| Compound | Case | Functional | Remark | Molecular adsorption energy (negative if bound) [eV] |
|---|---|---|---|---|
| dried amorphous SiO2, with strained, exposed Si and 1.4 free OH per nm² | bis(ethylcyclopentadienyl)ruthenium adsorbed on a full inhibitor layer of butanethiol (bound by BuSH → C4H9S* + H*; 0.7 per nm²), 1.45 nm² cell | HSE06-D3(BJ)//r²SCAN+rVV10 | not checked against measurements; one patch of a glass that a learned potential made; the slab has a lower form | -0.99 |